DFT results

According to DFT-HSE06, orthorhombic SrCa3Te3S [No. 38] (remark: doubtful: it includes the strain energy of another functional's geometry) has a ΔE_mix vs. Cmmm SrCa3S4 and Cmmm SrCa3Te4 of 43.70 meV atom⁻¹.